DFT results

Formula, Space group, Case, Theory, Remark, Result
MnCoC, P21/c, -, r2SCAN, -, calculated band gap 0.0 eV
monoclinic MnP₂O₇, "P2₁, No. 4", element: O, r2SCAN+U, -, energy to create one oxygen vacancy on a crystal facet 0.40 eV
cubic Pr₃Cu₃Sb₄, "I4̄3d, No. 220", -, r2SCAN, 4f moments left out, total magnetic moment per atom 0.0 μ_B/atom
Sc3Zr5N8, R-3m, -, r2SCAN+rVV10, -, G 177 GPa; elastic modulus 429 GPa